crystal & space group & method & net moment [μB per atom] \\
\hline
BaEu$_{2}$Au$_{2}$ & R$\bar{3}$, No. 148 & PBE+U & 2.9 \\